Calculated properties

r2SCAN+rVV10 run on Ti3IrS8 (R-3m, No. 166) finished: Ir NQCC (absolute value) = 387 MHz, Ir NQR frequency ν_NQR (highest line) = 194 MHz
r²SCAN run on potassium hexafluoroiridate(V) (R-3, No. 148) finished: zz component of the Ir electric-field-gradient tensor in its principal axis system = 46.4 ×10²¹ V/m², EFG asymmetry (Ir) = 0.21